DD-RSH-CAM run on Al8SbAs7 (F-43m, no. 216), Sr incorporated on the Al sublattice (SrAl), an ordered alloy, on the 16e site with 4 As neighbours at a mean 2.48 Å finished: distance from the Sr atom to its nearest neighbour, As (charge 0) = 2.87 Å, displacement of the Sr atom from the lattice site (charge 0) = 0.68 Å, distance from the Sr atom to its nearest neighbour, As (charge -1) = 2.87 Å, displacement of the Sr atom from the lattice site (charge -1) = 0.07 Å